Within r2SCAN, LaAgF4 (space group P3) is found to have a magnetic moment per atom of 0.00 μB/atom.